Computed values

NiAu₆Zn₂ [C2/m, No. 12] | DFT (r2SCAN) | unscreened free-electron (Drude) plasma energy 6.40 eV | lowest principal unscreened plasma frequency 4.86 eV | plasmonic figure of merit −ε′/ε″ at 633 nm 1.2 | total solar absorptance of an opaque surface 26 % | VLT (10 nm film) 33 % | spectral extent of optical hyperbolicity 0.00 eV
HfMoZn4 [F-43m] | DFT (r2SCAN) | CIE 1976 lightness 75 | a* coordinate in CIELAB color space 2 | b* -1 | C* (CIELAB color) 2